adsorbate-free β-Ga2O3(010), Ga atom (in C4H10Ga; bonded to 2 C, and to 2 O of the surface) of reacted GaEt3 (split into C4H10Ga (on O) and C2H5 (on Ga)), areal coverage of 0.73 per square nanometer by r²SCAN ΔSCF on r²SCAN+rVV10 geometries (remark: its lab check passed, but had no case like this; the surface is metastable, as it has a lower form; other products may be lower) -> core-level Ga 2p3/2 binding-energy shift (relative to the substrate's own line) -0.23 eV, initial-state part of the Ga 2p3/2 shift (relative to the substrate's own line) 0.14 eV, final-state (screening) part of the Ga 2p3/2 shift (relative to the substrate's own line) -0.37 eV